First-principles data

## monoclinic Y10BC (C2/m)
DFT (PBEsol) results
remark: doubtful: the cell and its end members may not have kept one structure
ΔE_mix vs. R-3m Y5C and R-3m Y5B: 6.740 meV per atom

## cubic RbNaTa2O6 (rubidium sodium tantalum oxide) (Fm-3m)
r2SCANh results
theoretical band gap: 3.4 eV

## tetragonal Ta2NbC3 (tantalum niobium carbide) (P4/nmm)
HSE06 hybrid DFT results
formation energy: -0.7 eV per atom

## trigonal intermetallic SrMg2Bi2 (P-3m1)
PET-OMAD-S (machine-learned potential) results
Voigt–Reuss–Hill shear modulus: 22.03 GPa
modulus of elasticity (Hill average): 55.29 GPa
stiffness matrix element C11: 69.97 GPa
stiffness matrix element C12: 25.22 GPa
stiffness matrix element C13: 23.34 GPa
stiffness matrix element C33: 56.32 GPa